{"compound": "ordered Si₀.₅Sn₀.₅", "space_group": "Pnnm, no. 58", "method": "HSE06", "theoretical E_g [eV]": 0.72}